DFT results

With r2SCAN+rVV10, we obtain for ordered BaCuSb0.5As0.5 (space group P-6m2) a nearest neighbours (Cu–As) of 2.57 Å, a nearest neighbours (Cu–Sb) of 2.57 Å and a nearest neighbours (Ba–Cu) of 3.41 Å.

With r2SCAN meta-GGA, we obtain for CeVOSe2 (space group C2/m) a mean Bader basin volume (Ce) of 18.1 Å³, a mean Bader basin volume (V) of 10.5 Å³, a mean Bader basin volume (O) of 12.1 Å³ and a mean Bader basin volume (Se) of 26.5 Å³.

Calculations on Y2AuN (yttrium gold nitride) (space group Cmcm) with r2SCAN meta-GGA yield a volume of 19.0 Å³/atom.

Calculations on intermetallic SrZn3Al2 (space group Cmcm) with r2SCAN meta-GGA yield a width of hyperbolic range of 0.00 eV and a mean interband ε2 from 800 to 2500 nm of 43.

With r2SCAN meta-GGA, we obtain for Y4ScIn5 (space group P4/mmm) a permittivity at 633 nm (ε1) of -3.3 and a permittivity at 633 nm (ε2) of 25.

Calculations on CaCu2Si (calcium copper silicide) (space group Cmcm) with r2SCAN meta-GGA yield a width of hyperbolic range of 0.00 eV and a mean interband ε2 from 800 to 2500 nm of 23.

With r2SCAN meta-GGA, we obtain for intermetallic Y5Cu (space group C2/m) a volume of 29.3 Å³/atom.

Calculations on Ba3Rh4Si16 (barium rhodium silicide) (space group I4/mmm) with r2SCAN meta-GGA yield a width of hyperbolic range of 0.00 eV and a mean interband ε2 from 800 to 2500 nm of 43.